First-principles data

TiMnSb (space group P4/nmm) | r²SCAN | relative change in magnetic moment per unit volumetric strain, (dM/M)/(dV/V) 1.10 | modulus of hydrostatic compression 86.4 GPa
AgMnTaS4 (space group Imma) | r²SCAN | relative change in magnetic moment per unit volumetric strain, (dM/M)/(dV/V) 0.28 | modulus of hydrostatic compression 69.7 GPa
FeCr (space group Cmme) | r²SCAN | relative change in magnetic moment per unit volumetric strain, (dM/M)/(dV/V) 1.18 | modulus of hydrostatic compression 216 GPa
GaV2C (space group R-3m) | r²SCAN | relative change in magnetic moment per unit volumetric strain, (dM/M)/(dV/V) 9.98 | modulus of hydrostatic compression 164 GPa
Pd2Ni3Fe3 (space group Pmmm) | r²SCAN | relative change in magnetic moment per unit volumetric strain, (dM/M)/(dV/V) 0.54 | modulus of hydrostatic compression 186 GPa
PdFe3Cu2O8 (space group R-3m) | r²SCAN+U | relative change in magnetic moment per unit volumetric strain, (dM/M)/(dV/V) 0.15 | modulus of hydrostatic compression 172 GPa
InCo3Sc4 (space group P4/mmm) | r²SCAN | relative change in magnetic moment per unit volumetric strain, (dM/M)/(dV/V) 1.45 | modulus of hydrostatic compression 90.4 GPa
AlCo3V2 (space group Cmmm) | r²SCAN | relative change in magnetic moment per unit volumetric strain, (dM/M)/(dV/V) 0.75 | modulus of hydrostatic compression 202 GPa